DFT results

At the hybrid DFT (HSE06) level, the point defect Br_O in monoclinic hafnium dioxide (charge 0, spin 1/2, on the O site with 3 Hf at a mean 2.08 Å, about C1 symmetry, nucleus: Hf with 7 O at 2.05 to 2.24 Å, 3.47 Å from the atom with the most spin) (remark: hardly checked against measurements for such a metal; the orbital term is left out, and may be large; the isotropic part lacks core polarization) shows a ¹⁷⁷Hf Fermi contact hyperfine interaction of 8.88 MHz and an axial part (A∥ − A_iso)/2 of the ¹⁷⁷Hf hyperfine tensor of -0.34 MHz. According to r2SCAN+rVV10, anion-doped polar o-HfO2 with 3.12% of the anion sites occupied by N and 1.56% of the O sites vacant as charge compensation ((001) film at 0% biaxial strain, Hf32O61N2 cell) has a density (ρ) of 10.493 g cm⁻³ and an effective polar-mode frequency of 314 cm-1. At the rev-vdW-DF2//r2SCAN+rVV10 level, the reaction SnH4(g) + H* → SnH3* + H2(g) (exchange with a surface group; the two bonds swap partners) at a surface Sn atom next to Ge on hydrogen-terminated Ge(001)-2×1 surface (2.56 nm² cell) (remark: not checked against measurements) shows an adsorption energy of the reactant before it reacts (negative values mean binding) of -0.21 eV, a net reaction energy including product desorption, from separated reactants to separated products of -0.85 eV, a ΔE_rxn from the separated reactants to the adsorbed products, prior to desorption of -0.89 eV and a desorption energy of the gaseous product of 0.04 eV. At the DFT (r2SCAN) level, chlorine substituting for oxygen in amorphous gallium zinc oxide with Ga:Zn = 1:5 (mean over sites) (remark: a learned potential made the glass; not checked against measurements) shows a Fermi level, counted upwards from the conduction band minimum, at which the ion takes two electrons and parts into a neutral O vacancy and a distant ion (charge +1) of 0.41 eV. According to DFT (r2SCAN), molecular O2 trapped interstitially in an amorphous In/Ga/Zn oxide, In:Ga:Zn = 5:1:3 (charge 0, as a triplet O2 molecule, with O bonded to Zn at 2.18 Å, Zn at 2.28 Å, and O bonded to In at 2.60 Å) (remark: a learned potential made the glass) has a maximum harmonic wavenumber ν̃_max of the defect atoms, host held fixed of 1285 cm-1 and an average partial charge of that oxygen from Bader analysis of -0.19 e. At the DFT (r2SCAN) level, an O atom (bonded to 2 In and 2 Zn; 2.84 Å from the defect) at an O vacancy (charge +2; the missing O was bonded to 4 In and 1 Zn; nearest metals In at 2.3 Å, In at 2.3 Å, Zn at 2.4 Å, In at 2.4 Å and In at 2.5 Å) in amorphous In-Zn oxide (In:Zn = 2:1) (remark: not checked against measurements; a learned potential made the glass; without the cell's charged background, about 0.2 eV higher per unit of positive charge; with the core hole its sign may differ) shows an O 1s binding energy shift in the initial-state approximation, relative to the O mean in the pristine film of 0.12 eV and an O 1s binding energy shift in the initial-state approximation, relative to the same atom without the defect of 0.27 eV. According to optB86b-vdW on r2SCAN geometries, the point defect Zn_Al in cubic OsAl (space group Pm-3m) (remark: not checked against measurements) has a Zn impurity formation energy, referenced to bulk Zn and bulk Al of 1.69 eV. According to r2SCAN+rVV10, the band of the O-H stretch of OH bonded to Ga (the lower in wavenumber of 2 such; one mode per cell) at the reacting site after the step O-GaMe2* + H2O → O-GaMe(OH)* + CH4 (earlier: GaMe3 binds at O-H and loses Me as CH4) on amorphous InGaZnO4 surface carrying 6.9 × 10¹⁴ OH/cm² (1.2 nm² cell) (remark: not checked against measurements; one small patch, and a learned potential made the glass; the product may have lower forms) has an absolute IR intensity A per cell (E-field perpendicular to the surface) of 8.0 km/mol.